Simulation summary

When a shorted capacitor of wurtzite GaN (0001) between O-ended RuO2(101) electrodes (8 cation planes thick, rutile RuO2 strained to fit the film, single domain) is calculated with r²SCAN+rVV10 (remark: not checked against measurements), the min. principal electrode strain for lattice matching to the film (tensile > 0) is -5.2 % and the maximum principal strain of the electrode matched to the film (tensile positive) is 1.1 %. We ran HSE06 on near-interfacial V_O defect containing 2 added H atoms, a-SiO2 on a-InGaZnO4 (1.6 angstroms inside the SiO2 (amorphous) from interface 1) (remark: one site in one model; includes a wider rearrangement of the stack; its depth differs with its charge; not checked against measurements) and found that its E_B (bound if positive) relative to 2 separate interstitial H atoms at 4.1 Å in a-SiO2, for E_F = E_CBM(a-InGaZnO4) is 1.77 eV. We ran TASK on interstitial H near the interface of HfO2/SiO2 on Si(110) (2.7 Å into the amorphous SiO2 from interface 3, the second interface of SiO2 with HfO2, bonded to 1 O at charge +1, bonded to 2 Hf at charge -1) (remark: one site in one model; its depth differs with its charge; the same calculation in HSE06 missed its lab check) and found that its +1/-1 trap level above the silicon valence band edge is 0.62 eV. When bis(ethylcyclopentadienyl)ruthenium adsorbed on a full inhibitor layer of butyltrihydroxysilane (bound by Si(nBu)(OH)3 → SiC4H11O3* + H*; 2.8 per nm²) on SiOCH model surface of methylated a-SiO2 (2.8 Si-CH3/nm², 1.4 OH/nm²) (1.45 nm² supercell, gas pressure 10 Pa) is calculated with transition-state theory on optB88-vdW//r²SCAN+rVV10 (remark: not checked against measurements; one patch of a glass that a learned potential made; the slab may have a lower form; with estimated vibrations), the log10 θ_mol,eq (fractional, non-reactive) at 250 °C is -4.7. When aqueous [NbF5(OH)]⁻ (octahedral, singlet) is calculated with ωB97M-V/SMD//B3LYP-D4 with no outer waters, the lowest Nb–F Wiberg bond index is 0.61, the highest Wiberg bond index (WBI) between Nb and F is 0.67 and the niobium–hydroxo Wiberg bond order (WBO) is 1.06. We ran PBEsol ΔSCF on r²SCAN+rVV10 geometries on an O atom (in CH3O3S; bonded to S, and to Hf of the surface; one of 2 alike) of reacted MeSO3H (split into CH3O3S (on Hf) and H (on O)) on OH-terminated amorphous HfO2 (6.7 OH nm⁻²) (areal coverage of 0.84 per square nanometer) (remark: not checked against measurements; one small patch, and a learned potential made the glass; other products may be lower) and found that its chemical shift ΔE_b of the O 1s photoelectron line against S-bonded O in methanesulphonic acid vapour is -2.30 eV. We ran rev-vdW-DF2//r²SCAN+rVV10 on the reaction CoCp2 → Co(C5H5)* + C5H5* (CoCp2 = bis(cyclopentadienyl)cobalt) at a full inhibitor layer of aniline (bound by aniline → C6H6N* + ½ H2; 5.4 per nm²) on bare Cu(111) (1.48 nm² cell) (remark: not checked against measurements; a surface atom is drawn up, over an unknown barrier; from a constrained structure, not a true saddle) and found that its ΔE_TS (vs. separated reactants) is 3.43 eV, its E_a from the adsorbed state is 4.04 eV and its TS energy on the inhibited surface relative to that on the uninhibited surface, each at its best site is 2.68 eV. We ran HSE06 (relaxed in HSE06) + transition-state theory with r²SCAN prefactors on interstitial H in amorphous In-Ga-Zn-O with an In:Ga:Zn atomic ratio of 1:3:6 (154-atom supercell, sample 7) (remark: a learned potential made the glass; the activation energy is too high, to judge by measurements) and found that its defect diffusivity at 100 °C in charge state +1, as log10(D in cm²/s) is -16.7, its defect diffusivity at 200 °C in charge state +1, as log10(D in cm²/s) is -13.5, its defect diffusivity at 300 °C in charge state +1, as log10(D in cm²/s) is -11.3 and its defect diffusivity at 400 °C in charge state +1, as log10(D in cm²/s) is -9.8.